First-principles data

Ca5Sn2As6 (space group Pbam) | r2SCAN+rVV10 | calculated min. direct gap (incl. SOC) 0.25 eV